Calculated properties

Crystal  System  Theory  Remark  Result
clean TiN(100) surface  (1-ethyl-1,4-cyclohexadiene)(ethylbenzene)ruthenium adsorbed on a full inhibitor layer of 3-hexyne (bound by hexyne → C6H9* + ½ H2; 2.8 per nm²), less one molecule per cell,, 1.78 nm² cell  r2SCAN+rVV10  not checked against measurements  molecular adsorption energy (negative if bound) -1.04 eV
amorphous InGaZnO₄ surface at a coverage of 6.9 OH per nm²  surface Ga atom (bonded to 4 O, and to N of the adsorbate; 1.0 Å below the adsorbate-free surface's top heavy atom) beside the adsorbed product of the step O-H* + Hf(NMe2)4 → O-Hf(NMe2)3* + HNMe2, coverage 0.86 per nm²  HSE06 ΔSCF on r2SCAN+rVV10 geometries  its lab check passed, but had no case like this; one small patch, and a learned potential made the glass; the surface is metastable, as it has a lower form; its calibration, in a metal, may not carry over; the product may have lower forms  core-level Ga 2p3/2 binding energy (from the vacuum level of the adsorbate-free surface, calibrated to one measured line) 1122.01 eV
gaseous SnI  name: tin monoiodide  ωB97M-V//ωB97X-D3(BJ)  not checked against measurements  vertical ionization energy 7.06 eV; adiabatic ionization energy 7.03 eV; adiabatic electron affinity 1.48 eV
pristine (0001) face of the α polymorph of Al₂O₃  ordered monolayer of the alcohol C10H5F17O (R-OH → RO* + H*, R = 1H,1H,2H,2H-perfluorodecyl, H* on a surface anion), 2.56 molecules per nm², 1 per cell  rev-vdW-DF2  this kind of calculation missed its lab check; such tilts were far too large  tilt of the tails from the surface normal 54 degrees